Simulation summary

Zr3Co8Ni in R3m; DFT (r2SCAN); mean Bader charge (Zr): 1.49 e; mean Bader charge (Co): -0.52 e; mean Bader charge (Ni): -0.35 e
C4H4O4Br2 in C2/c; r²SCAN+rVV10; electron density of states mass: 4.1 m_e; effective density of conduction states at 300 K: 2.1e+20 per cm³; distance to the next conduction band: 0.19 eV; hole mass: 4.2 m_e; hole density of states mass: 4.7 m_e; effective density of valence states at 300 K: 2.6e+20 per cm³